DFT results

Task: estimate the r2SCAN meta-GGA result for the (01-18) Nb<sub>2</sub>VC<sub>2</sub> surface (R-3m, No. 166).
Answer: surface energy γ 2.30 J m⁻²

Q: What does r2SCAN meta-GGA give for the (100) ordered AgIn<sub>0.9375</sub>Ga<sub>0.0625</sub>SeS surface (C2, No. 5) (remark: perhaps lowered by a distortion)?
A: The surface energy γ is 0.53 J m⁻².

Task: estimate the r²SCAN+rVV10 result for the (201) Zr<sub>2</sub>N surface (P4<sub>2</sub>/mnm, No. 136).
Answer: surface energy γ 2.59 J m⁻²

Task: estimate the r2SCAN meta-GGA result for the (120) Cu<sub>3</sub>PSe<sub>4</sub> surface (Pmn2<sub>1</sub>, No. 31).
Answer: surface energy γ 0.22 J m⁻²

Task: estimate the r²SCAN+rVV10 result for the (310) Zn<sub>3</sub>BeTe<sub>4</sub> surface (P-43m, No. 215) (remark: perhaps lowered by a distortion).
Answer: surface energy γ 0.62 J m⁻²

Q: What does r²SCAN+rVV10 give for the (10-2) surface of PN9S (P21/c)?
A: The surface energy γ is 0.13 J m⁻².

Q: What does r2SCAN meta-GGA give for the (110) tetragonal PtO surface?
A: The surface energy γ is 1.39 J m⁻².

Q: What does r2SCAN meta-GGA give for the (211) Sm<sub>2</sub>ErGa<sub>2</sub> surface (P4/mbm, No. 127)?
A: The surface energy γ is 1.20 J m⁻².